{"formula": "ZnHg5Te6", "sg": "I222", "xc": "PBEsol+D3(BJ)", "remark": "doubtful: it includes the strain energy of another functional's geometry", "ΔH_mix relative to ZnTe (P6422) and HgTe (P6422) [meV per atom]": 6.173}